DFT results

compound & case & functional & remark & E$_{sol}$ relative to wurtzite ZnO (taken up) and monoclinic ZrO$_2$ (given off) [eV per Zn] \\
\hline
unsupported 6-cation-layer (001) slab cleaved from ferroelectric o-ZrO$_2$ (Pca21) & P ∥ c, 1×2 supercell of area 53 Å², 2 OH⁻/H⁺ adsorbate pairs on the +/− polar faces, 1 Zn on Zr sites plus 1 V_O, dopants in the first cation layer at the + face & r²SCAN+rVV10 & not checked against measurements; the doped film is only metastable & 0.483 \\